Simulation summary

Formula; Space group; System; Theory; Remark; Result
tetragonal (P42/nmc) ZrO2 with Sr on 3.12% of the cation sites and compensating vacancies on 1.56% of the O sites; -; clamped to the polar phase's (001) plane at -3% biaxial strain, in its own lowest orientation, one quasi-random Zr31SrO63 cell; LDA; the same calculation in r2SCAN+rVV10 missed its lab check; "average clamped static dielectric constant 34.4; out-of-plane static k value at fixed strain (4-fold axis perpendicular to the film plane) 21.5; lowest principal static κ at fixed strain 21.4; intermediate principal value of the clamped static dielectric tensor 37.5; maximum principal value of the clamped static dielectric tensor (constant strain) 44.4"
4H-SiC; P63mc; Zn on C's site, 4H polytype, hexagonal (h) C site, charge +1, 3 unpaired electrons, no free-carrier scattering, 1e20 defects/cm³, averaged over directions; HSE06 (partly with r2SCAN force constants) + T-matrix and Boltzmann transport; "the same calculation in r2SCAN missed its lab check on dopants that give free carriers; the defect's scattering is probably a little low; leaves out scattering by the defect's spin or reorientation; from a small supercell, whose images affect the defect strongly"; κ_lat at room temperature with the defect modeled as a pure force-constant perturbation 233 W/m·K